As₂Pd (C2/c); DFT (PBE) (remark: doubtful: it includes the strain energy of another functional's geometry); E_form -0.27 eV/atom
Ge₂MoSi₂W (Aem2), superlattice, 2/2 stacking; DFT (LDA); E_form -0.27 eV/atom
BiSbSnTe₄, free-standing 2D crystal; rev-vdW-DF2; E_form -0.16 eV/atom
S₂Se₂SnZr (Cmmm), superlattice, 3/3 stacking; DFT (PBE) (remark: doubtful: it includes the strain energy of another functional's geometry); E_form -0.73 eV/atom
Co₂FeMn (Immm); DFT (LDA) (remark: doubtful: it includes the strain energy of another functional's geometry); E_form 0.21 eV/atom
AlCu₂InNi₂ (P3m1), superlattice, 1/1 stacking; DFT (r2SCAN) (remark: doubtful: it includes the strain energy of another functional's geometry); E_form 0.11 eV/atom
Ge₄NbSi₄VW₂ (Pmma), superlattice, 2/2 stacking; DFT (PBE); E_form -0.21 eV/atom
NiSiV₆ (Pm3̄), superlattice, 1/1 stacking; DFT (PBE) (remark: doubtful: it includes the strain energy of another functional's geometry); E_form -0.28 eV/atom